Computed values

GGA-PBEsol run on rhombohedral Sr₂CuGa in R3m finished: volume = 31.9 Å^3/atom
vdW-DF run on tetragonal CaScTiPt₂ in I4̄m2 finished: volume = 22.1 Å^3/atom
PET-OMat-S+D3(BJ) (machine-learned potential) run on monoclinic P₂Se in P2₁/m finished: volume = 19.9 Å^3/atom
SevenNet-0 (machine-learned potential) run on orthorhombic Zr₂Zn₃In in Pmm2 finished: volume = 18.8 Å^3/atom
HSE run on monoclinic NiCo₄Pd in P2/m finished: volume = 12.7 Å^3/atom
HSE12s run on hexagonal La₂CSe in P6₃/mmc finished: volume = 24.9 Å^3/atom
r²SCAN run on orthorhombic Zr₂W₂C₃ in Imm2 finished: volume = 12.9 Å^3/atom
r2SCAN+D3(BJ) run on H2AlBr5 in P1 finished: volume = 27.5 Å^3/atom
PET-MAD-S 1.6 (machine-learned potential) run on K2AgF3 in Immm finished: volume = 17.4 Å^3/atom
r²SCAN run on orthorhombic InAl₄N₅ in Imm2 finished: volume = 11.3 Å^3/atom
HISS run on monoclinic In₂ZnHfN₄ in Pm finished: volume = 14.3 Å^3/atom
GGA-PBEsol run on tetragonal Pd₅Sn₇ in I4mm, -4.5% uniaxial strain along [100] finished: volume = 20.4 Å^3/atom
HSE run on NbWCuAl3 in R3m finished: volume = 14.4 Å^3/atom
HSE run on InGaPAs in Pmm2 finished: volume = 24.2 Å^3/atom
mBEEF run on orthorhombic TiNb₂WN₄ in Pmm2 finished: volume = 10.1 Å^3/atom
r²SCAN run on monoclinic In₂AlGaP₂Sb₂ in Cm, -2.4% biaxial strain in the (010) plane finished: volume = 26.3 Å^3/atom